Calculated properties

PBEsol on rescaled r²SCAN geometries gives a nitrogen interstitial (Nᵢ) in TiB₂ in P6/mmm (most stable site, N taken from N2 gas) (remark: not checked against measurements) an energy of solution ΔE_sol (ZPE not included) of 4.32 eV and a zero-point-corrected dissolution energy (zero-point term from r²SCAN) of 4.38 eV.
optB86b-vdW on r²SCAN geometries gives a zinc-on-aluminum substitution (Zn_Al) in IrAl in Pm-3m (remark: not checked against measurements) a solution energy of Zn relative to bulk Zn and bulk Al of 0.85 eV.
optB86b-vdW on r²SCAN geometries predicts that a platinum-on-nickel substitution (Pt_Ni) in Ni₂Al₃ in P-3m1 (rich limits set by the pure elements or spontaneous vacancies, ignoring other compounds) (remark: not checked against measurements) has a defect formation energy of dissolved Pt, Ni-rich chemical potentials, bulk Pt reference of -0.72 eV and a defect formation energy of dissolved Pt, Al-rich chemical potentials, bulk Pt reference of -2.27 eV.
r2SCAN meta-GGA predicts that an extra V atom in amorphous Si3N4 (charge +4, Fermi level at mid-gap, mean over cells' lowest sites) (remark: not checked against measurements; a learned potential made the glass; charge or spin leaves the guest in some cells; the guest binds to a flaw of the glass in some cells) has an insertion energy relative to bulk V of 4.68 eV and a formation energy with μ_V set to the energy of an isolated V atom of 0.03 eV.